First-principles data

| crystal | symmetry | case | method | remark | result |
|---|---|---|---|---|---|
| ZnNaP | No. 129 | +1.5% uniaxial strain along [001] | DFT-PBEsol | doubtful | total (electronic + ionic) dielectric constant 17.7 |
| MnFeNi6 | P4/mmm | - | MACE-MPA-0 (machine-learned potential) | - | elastic tensor component C44 129.6 GPa |